First-principles data

Crystal	Symmetry	Theory	Energy of mixing ΔE_mix (reference states: Cu₂HgSnS₂Se₂ and Ag₂HgSnS₂Se₂, both in space group P1) [meV atom⁻¹]
AgCuHgS₂Se₂Sn	P1, No. 1	r²SCAN	4.761